Computed values

compound, symmetry, case, theory, remark, result
Pt₂NiGa, No. 123, "neutral Pt_Ga, 32-site supercell", r²SCAN, -, density of states within about 0.4 eV of the Fermi energy 0.646 states/eV per atom; spin polarization near EF -46.68 %; total magnetization of the cell 8.35 μ_B; max. atomic spin moment ms 0.770 μ_B
NiAs-type AlAs, P63/mmc, "Mg substituting for Al, 1 in 18", HISS, -, density of states within about 0.4 eV of the Fermi energy 0.207 states/eV per atom
bismuth oxytelluride (Bi₂O₂Te), No. 139, "Gd_Bi, sublattice concentration 1/10", GGA-PBEsol, -, density of states within about 0.4 eV of the Fermi energy 0.047 states/eV per atom; spin polarization near EF 1.82 %; total magnetization of the cell 7 μ_B; max. atomic spin moment ms 6.848 μ_B
FeCoHfSi₂, No. 119, "neutral v_Fe, 25-site supercell", N12, -, density of states within about 0.4 eV of the Fermi energy 0.582 states/eV per atom
Hf3Cu4Si2, P-62m, "Ni substituting for Cu (12-fold site), 1 in 12", HSE06, -, density of states within about 0.4 eV of the Fermi energy 0.266 states/eV per atom
HfTa4C4, I4/m, -, r²SCAN, -, density of states within about 0.4 eV of the Fermi energy 0.372 states/eV per atom
ScCoCuIn, No. 216, "neutral Co_In, 32-site supercell", GGA-PBEsol, -, density of states within about 0.4 eV of the Fermi energy 0.786 states/eV per atom
CaLa₃Te₄, No. 65, -, r²SCAN, -, density of states within about 0.4 eV of the Fermi energy 0.601 states/eV per atom
Zr₈C₃N₅, No. 8, -, LDA, -, density of states within about 0.4 eV of the Fermi energy 0.263 states/eV per atom
RhPd12Ag3, P4/mmm, "neutral Ag vacancy (site 2 of 2), 32-atom cell", TASK, "doubtful: the run may have ended in a false, metastable or unconverged electronic or spin state", density of states within about 0.4 eV of the Fermi energy 1.220 states/eV per atom; spin polarization near EF -2.42 %; total magnetization of the cell 1.109 μ_B; max. atomic spin moment ms 0.099 μ_B
Sc₄Pt₂AgCu, No. 166, "neutral v_Cu, 32-site supercell", HISS, -, density of states within about 0.4 eV of the Fermi energy 0.480 states/eV per atom
Zr5Al4, P63/mcm, "In substituting for Al (13-fold site), 1 in 16", GGA-PBEsol, -, density of states within about 0.4 eV of the Fermi energy 0.864 states/eV per atom